- F6MgV [R-3], neutral native F interstitial (F_{i}), 32-atom cell, from the pure elements: optB88-vdW (remark: doubtful: it includes the strain energy of another functional's geometry) ΔE_f -1.0 eV
- AgGaTe2 [R3m], (11-20) surface, 6.7 Å film: DFT-HSE06 CBM depth below vacuum 4.5 eV
- ZnSnSb2 [I-42d], V substituting for Sn, 25% V: DFT-r2SCAN lattice parameter a 6.256 Å, c lattice constant 12.58 Å, mean distance between the dopant and its 4 nearest neighbours 2.679 Å, per-atom volume change ΔV/V_0 -2.419 %
- A15 SnV3 [Pm-3n], Rh at the Sn position (Rh_{Sn}), 25% Rh: DFT-PBEsol average DOS within approximately ±0.4 eV of the Fermi level 1.253 states/eV per atom
- Ge2NiPd2Ru [P42/nmc]: PET-OMat-S (machine-learned potential) polycrystalline shear modulus in the Voigt-Reuss-Hill approximation 37.41 GPa, VRH-averaged elastic modulus E 104.0 GPa, C11 177.6 GPa, C12 128.4 GPa, C13 142.1 GPa, C33 271.0 GPa
- (11-20) C2Nb4SSn surface [P-6m2], 6.5 Å film: HISS (remark: doubtful: it includes the strain energy of another functional's geometry) surface energy per unit area 2.2 J/m^2
- B6HfSc2 [P6/mmm]: MACE-MPA-0 (machine-learned potential) polycrystalline shear modulus in the Voigt-Reuss-Hill approximation 193.0 GPa, VRH-averaged elastic modulus E 449.5 GPa, C11 496.5 GPa, C12 67.45 GPa, C13 112.6 GPa, C33 431.7 GPa
- (11-20) Cl6GeKV surface [P312], 13.0 Å film: DFT-PBEsol surface energy per unit area 0.2 J/m^2
- Ba8IrO2 [P-1]: vdW-DF average DOS within approximately ±0.4 eV of the Fermi level 0.589 states/eV per atom
- S2SeTeZn4 [I-4], neutral antisite S on the Se sublattice (SSe), 32-atom cell, from the pure elements: DFT-HSE06 (remark: doubtful: it includes the strain energy of another functional's geometry) ΔE_f -0.1 eV
- BiK2ScTe4 [P2/m], Pb at the Bi position (PbBi), 1 in 4: PET-OMat-S (machine-learned potential) substitution energy E_sub 0.0 eV
- Lu3O7Ta [C2221], Pb at the Lu position (PbLu) (7-fold site), 1 in 12: PET-OMat-S+D3(BJ) (machine-learned potential) substitution energy E_sub 7.5 eV